Computed values

HSE06 gives TaW2Se4S2 [R3m] a calculated band gap Eg of 0.00 eV.

HSE06 gives Na2FeS2 [Ibam] a calculated band gap Eg of 2.27 eV.

HSE06 gives Na2Zn3(SeO3)4·2H2O [C2/c] a calculated band gap Eg of 5.53 eV.

r²SCAN predicts that Al8Ga3Sr3 [Immm] has a calculated band gap Eg of 0.00 eV.

HSE06 gives Ca7CrN6 [Pbcn] a calculated band gap Eg of 1.77 eV.

HSE06 predicts that Ca6CoN5 [P6_3/mcm] has a calculated band gap Eg of 1.85 eV.

GW (G₀W₀@r²SCAN) gives ZnNiF6 [R-3] a calculated band gap Eg of 3.58 eV.

r²SCAN gives NbPdSi [P2_1/m] a calculated band gap Eg of 0.00 eV.

HSE06 gives BHNa2O3 [Pnma] a calculated band gap Eg of 5.73 eV.

HSE06 gives OSSb2Se [C2/m] a calculated band gap Eg of 1.62 eV.

HSE06 gives ClO3TiTm [C2/m] (remark: 4f levels left out) a calculated band gap Eg of 4.85 eV.

HSE06 predicts that Cs2GaS4Sc [Fddd] has a calculated band gap Eg of 3.89 eV.

GW (G₀W₀@r²SCAN) predicts that perovskite CaS3Zr has a calculated band gap Eg of 2.29 eV.

HSE06 gives C12H8MnN8 [P2_1] a calculated band gap Eg of 3.23 eV.

HSE06 gives KAg2HfF8 [P-1] a calculated band gap Eg of 1.24 eV.

HSE06 gives HfMoN2 [Pnma] a calculated band gap Eg of 0.00 eV.

HSE06 gives Bi2CuScSe5 [Cmc2_1] a calculated band gap Eg of 1.23 eV.

r²SCAN predicts that CoHfMgNi [F-43m] has a calculated band gap Eg of 0.00 eV.

r²SCAN gives CuHf4Mn [P4/mmm] a calculated band gap Eg of 0.00 eV.

r²SCAN gives AlGeLa2 [P2_1/m] a calculated band gap Eg of 0.00 eV.

HSE06 predicts that CoN4Na2O12 [P2_1/c] has a calculated band gap Eg of 5.08 eV.

r²SCAN+U+rVV10 predicts that K6NiCl8 [Fm-3m] has a calculated band gap Eg of 3.66 eV.

HSE06 predicts that F6Ge2Mn [C2/c] has a calculated band gap Eg of 5.13 eV.

r²SCAN gives AlCoY2 [P4/mmm] a calculated band gap Eg of 0.00 eV.